Calculated properties

Within r2SCAN meta-GGA, monoclinic Nb2V2B3 [C2/m] is found to have a Debye temperature from elastic constants of 647.9 K.
Within r2SCAN meta-GGA, triclinic CsRbHg3Sn2S8 [P1] is found to have a Debye temperature from elastic constants of 124.7 K.
Within r2SCAN meta-GGA, tetragonal MgBePbGeP4 [I-4] is found to have a Debye temperature from elastic constants of 368.9 K.
Within DFT (PBEsol), tetragonal Cs2CdGeTe4 [I-42m] is found to have a Debye temperature from elastic constants of 117.2 K.